First-principles data

Within r²SCAN, substitutional Te on the Sb site at the Sb-core 30° Shockley partial in gallium antimonide (GaSb) (F$\bar{4}$3m, No. 216) (Burgers vector 1/6⟨112⟩, line along ⟨110⟩, glide plane (111), core structure: glide set, with its core atoms paired along the line, one defect per 17.3 Å of line) is found to have a shortest bond length of Te at the dislocation core in the -1 charge state of 2.64 Å, a Löwdin atomic charge of Te at the dislocation core (defect charge state -1) of 0.13 e, a distance of the lowest-energy site from the dislocation core centre, charge state -1 of 1.2 Å and an excess Voronoi volume of its most stable site in the clean dislocation core, for charge state -1 of 8.7 %.